Ga$_{2}$AgS$_{3}$I in Cm | PBEsol | Debye temperature derived from elastic moduli: 228.6 K
Au$_{2}$PdNi$_{3}$Ta$_{2}$ in C222 | HISS | DOS within ~0.4 eV of E$_{F}$: 0.548 states/eV per atom